Task: estimate the r2SCAN result for La2Pd4Al3 (Cmce) (face: (1 3 1)).
Answer: minimum surface energy among terminations of the (131) plane 1.00 J/m2

Q: What does r2SCAN give for orthorhombic GdTl2 (Cmmm, orthorhombic) (face: (1 3 1))?
A: The minimum surface energy among terminations of the (131) plane is 0.66 J/m2 and the WF of the (131) termination with the lowest surface energy is 3.83 eV.

Task: estimate the r2SCAN result for Mn5Pd (Cmmm) (face: (1 3 1)).
Answer: minimum surface energy among terminations of the (131) plane 1.68 J/m2 and WF of the (131) termination with the lowest surface energy 4.29 eV

Q: What does r2SCAN give for Mn5Co (Cmmm) (face: (1 3 1))?
A: The minimum surface energy among terminations of the (131) plane is 1.75 J/m2.